DFT results

compound & symmetry & method & result \\
\hline
BaCdSnAs & P4/nmm & DFT-r2SCAN & lowest optical vibration at Γ 39 cm⁻¹; highest vibration at Γ, without the longitudinal shift 179 cm⁻¹ \\
BaSrTh$_2$N$_4$ (barium strontium thorium nitride) & P6$_3$/mmc & r²SCAN+rVV10 & lowest optical vibration at Γ 27 cm⁻¹; highest vibration at Γ, with the longitudinal shift 509 cm⁻¹; mean frequency of the polar vibrations 173 cm⁻¹ \\
Li$_6$ZnO$_4$ (lithium zinc oxide) & P4$_2$/nmc & r²SCAN+rVV10 & lowest optical vibration at Γ 137 cm⁻¹; highest vibration at Γ, with the longitudinal shift 748 cm⁻¹ \\
LiSbO$_2$ & C2/c & r²SCAN+rVV10 & lowest optical vibration at Γ 116 cm⁻¹; highest vibration at Γ, with the longitudinal shift 673 cm⁻¹ \\
Pd3AgH & Pm-3m & DFT-PBE & lowest optical vibration at Γ 127 cm⁻¹; highest vibration at Γ, without the longitudinal shift 279 cm⁻¹ \\
LiBaP (lithium barium phosphide) & P-6m2 & r²SCAN+rVV10 & lowest optical vibration at Γ 118 cm⁻¹; highest vibration at Γ, with the longitudinal shift 420 cm⁻¹; mean frequency of the polar vibrations 130 cm⁻¹ \\
calcium magnesium silicide & F-43m & r²SCAN+rVV10 & lowest optical vibration at Γ 233 cm⁻¹; highest vibration at Γ, with the longitudinal shift 327 cm⁻¹ \\
LiCl$_3$·2H$_2$O & P2/m & r²SCAN+rVV10 & lowest optical vibration at Γ -75 cm⁻¹; highest vibration at Γ, with the longitudinal shift 3728 cm⁻¹ \\
c-sodium tetraselenophosphate & - & r²SCAN+rVV10 & lowest optical vibration at Γ 71 cm⁻¹; highest vibration at Γ, with the longitudinal shift 429 cm⁻¹; mean frequency of the polar vibrations 89 cm⁻¹ \\
Ba$_2$Mg$_4$Cu$_{11}$ intermetallic & P-3m1 & DFT-PBEsol & lowest optical vibration at Γ 28 cm⁻¹; highest vibration at Γ, without the longitudinal shift 315 cm⁻¹; frequency of Ba in step with its own copies 61 cm⁻¹ \\
NaSr$_2$IO$_6$ & R-3 & r²SCAN+rVV10 & lowest optical vibration at Γ 41 cm⁻¹; highest vibration at Γ, with the longitudinal shift 770 cm⁻¹; mean frequency of the polar vibrations 144 cm⁻¹ \\
Li6Ba2Cd & P4/mmm & DFT-r2SCAN & lowest optical vibration at Γ 24 cm⁻¹; highest vibration at Γ, without the longitudinal shift 349 cm⁻¹; frequency of Ba in step with its own copies 55 cm⁻¹ \\